formula & space group & method & ΔH$_{mix}$ relative to ZnSnSb$_{2}$ (I-42d) and ZnPbSb$_{2}$ (I-42d) [meV per atom] \\
\hline
Zn2SnPbSb4 & I-4 & HISS & 0.731 \\